First-principles data

- α-AlF₃(011̄2) at the hexacoordinated surface site, top Al atom (originally bonded to 6 F) carrying 2 HCOO (the surface has 2 F fewer), periodic surface cell, 1.92 nm² in area: r²SCAN+rVV10 (remark: a state may be metastable) QTAIM charge of the Al atom 2.65 e, total ligand charge from Bader analysis -1.68 e, Δz of the Al atom (positive outward) -0.08 Å, d_min(Al–surface) 1.77 Å, residual coordination number of the Al atom to the surface 4